Calculated properties

Sb atom dissolved interstitially in amorphous Al2O3, charge state +1, averaged over the lowest-energy site in each cell / r2SCAN (remark: a learned potential made the glass) / Bader charge of Sb 0.66 e / M_tot 0 μ_B
bare Co(0001), surface Co atom (bonded to 9 Co, and to 2 C and Mo of the adsorbate; 0.2 Å above the adsorbate-free surface's top heavy atom) beside intact adsorbed Mo(CO)6, coverage 1.19 per nm² / r2SCAN+rVV10 (remark: at best metastable, as a reacted form is lower) / length of the shortest cobalt–cobalt bond 2.43 Å / max. Co-Co bond distance 2.60 Å / closest Co–C contact distance to the adsorbate 2.06 Å / maximum Co–C bond distance to the adsorbate 2.12 Å / surface–adsorbate Co–Mo bond length 2.66 Å
α-Al2O3 [R-3c], interstitial H, charge -1, no free-carrier scattering, 1e20 defects/cm³, averaged over directions / r2SCAN + T-matrix and Boltzmann transport (remark: this method missed its lab check on dopants that give free carriers; the defect's scattering is probably a little low) / k_L (T = 300 K, boundary scattering length 20 nm) 11.6 W/m·K / k_L (T = 300 K, boundary scattering length 100 nm) 18.9 W/m·K / k_L (T = 300 K, boundary scattering length 1000 nm) 28.2 W/m·K
the aqueous cleavage of the Si-O bond of Si(CH2NH2)(OH)2-OSiH3 (a cluster model of a low-k film or a silane's monolayer) by F⁻, 3 further explicit waters, etchant at 1 mol/L, an alternative to the lowest path found, associative path / PBE0-D3(BJ)/SMD//B3LYP-D4 (remark: this method missed its lab check) / free energy of activation ΔG_act (25 °C, max. rise from reactants or any prior minimum) 52.5 kJ mol⁻¹
methylated amorphous SiO2 (a model of SiOCH), with 2.8 Si-CH3 and 1.4 OH per nm², reaction O-H* + Ru(EtCp)2 → O-Ru(EtCp)* + EtCpH (Ru(EtCp)2 = bis(ethylcyclopentadienyl)ruthenium) at a full inhibitor layer of 1,3-diisopropylimidazol-2-ylidene (bound by IiPr + H* → C9H17N2*; 0.7 per nm²), 1.45 nm² cell, gas at 10 Pa / transition-state theory on r2SCAN+rVV10 (remark: not checked against measurements; one patch of a glass that a learned potential made; the slab may have a lower form; with estimated vibrations) / log10 of the net rate per site in s⁻¹ at 150 °C, ignoring competing reactions -27.9 / log10 of the net rate per site in s⁻¹ at 250 °C, ignoring competing reactions -21.8 / log10 of the net rate per site in s⁻¹ at 350 °C, ignoring competing reactions -17.8
Zn and Zr co-doped wurtzite AlN (8.33% and 8.33% of cation sites, respectively), fully relaxed Al40Zn4Zr4N48 supercell, one special quasi-random structure / PBEsol / open-circuit LA velocity along c, v_L^D 9.32 km/s
Rh–PF3 bond cleavage in gas-phase Rh(PF3) / B2GP-PLYP-D3(BJ)//ωB97X-D3(BJ) (remark: not checked against measurements; a ground state's spin is unsure; an atom's spin-orbit lowering may be too small) / bond dissociation energy at 0 K 2.38 eV
reactant complex of the gas-phase reaction Hf(N(CH3)2)3Cp + Si(NH2)4 → Hf(NHSi(NH2)3)(N(CH3)2)3 + CpH, singlet; second reactant: a molecular model of an amino group; surface modeled: silicon nitride / ωB97X-D3(BJ) / entropy difference ΔS vs. free reactants (298 K, 1 bar) -179.0 J/(mol K) / sum of Hirshfeld charges on the atoms of the first reactant 0.02 e
elementary step *SiH3OC(CH3)(CHC(CH3)(O)) → *SiH2OC(CH3)(CHC(CH3)(O)) + *H on the Si termination of PtSi(011) (cell axes b < a < c) / r2SCAN+rVV10//rev-vdW-DF2 (remark: the same calculation in rev-vdW-DF2 missed its lab check) / apparent activation barrier, referenced to the gas-phase reactant -2.63 eV
amorphous 2:1:3 indium-gallium-zinc oxide, O atom (bonded to 2 In and 1 Zn; to 2 In and 2 Zn without the defect; 2.73 Å from the defect) at an O vacancy holding two H (charge 0; as two H on metals; the missing O was bonded to 1 In, 1 Ga and 2 Zn; nearest metals Ga at 1.9 Å, Zn at 2.1 Å, Zn at 2.1 Å, In at 2.4 Å and Zn at 3.3 Å) / r2SCAN (remark: not checked against measurements; a learned potential made the glass; with the core hole its sign may differ) / O 1s binding energy shift without final-state effects, relative to the O average in the defect-free film -0.36 eV / initial-state chemical shift of the O 1s XPS binding energy from the same atom's defect-free value -0.04 eV
Mo [Im-3m], under [110] uniaxial tensile stress / PBEsol (remark: not checked against measurements; in r2SCAN an instability sets in before the peak) / nominal tensile strain at the stress maximum 32.5 %
alpha-Si3N4 [P31c], Zr on Si's site, on the 6c site with 4 N neighbours at a mean 1.74 Å, with the pure elements as reservoirs / rev-vdW-DF2 with HSE06 band edges (remark: not converged with the cell's size; not checked against measurements) / defect formation energy at mid-gap 0.81 eV / thermodynamically stable charge state at E_F = E_VBM + E_g/2 0.00 e
SiCl2CH3 adsorbed on the Si-terminated NiSi2(111) surface / rev-vdW-DF2 / shortest Si_ads–Si_surf distance 2.35 Å / adsorbate C–H bond length 1.10 Å / adsorbate C–Si bond length 1.86 Å / adsorbate Si–Cl bond length 2.08 Å
low-density non-crystalline InGaZnO4 (mass density 5.24 g/cm³), O atom (bonded to 2 Ga and 1 Zn; 2.24 Å from the defect) at interstitial H (charge +1; as a hydroxyl; nearest metals Ga at 2.4 Å, Zn at 2.7 Å, Zn at 2.9 Å, Zn at 2.9 Å and Ga at 3.1 Å) / r2SCAN (remark: not checked against measurements; a learned potential made the glass; without the cell's charged background, about 0.2 eV higher per unit of positive charge; with the core hole its sign may differ) / O 1s binding energy shift without final-state effects, relative to the O average in the defect-free film 0.27 eV / initial-state chemical shift of the O 1s XPS binding energy from the same atom's defect-free value 0.14 eV
H loss from adsorbed AlH(CH3)2 to give Al(CH3)2* and H* on Al/Ni-terminated NiAl(110) with 12.8 atoms/nm² of predeposited Al, 0.94 nm² surface supercell / optB88-vdW//rev-vdW-DF2 (remark: the same calculation in rev-vdW-DF2 missed its lab check on clean surfaces' barriers; the surface itself rearranges; the top lies below the separated reactants or products) / activation energy from the adsorbed reactant 0.20 eV / apparent activation barrier, referenced to the gas-phase reactant -1.23 eV / change in transition-state energy from the clean surface, with both energies relative to the gas 0.41 eV
rutile (TiO2), vacant O site, charge +1, spin 1/2, about Cs symmetry, nucleus: Ti with 6 O at 1.87 to 2.02 Å, 2.82 Å from the atom with the most spin / PBEsol on HSE06 geometries (remark: the defect's images may have set the spin's place; its structure isn't quite that of the measured centre) / net spin within the atom's Voronoi cell 0.146 electrons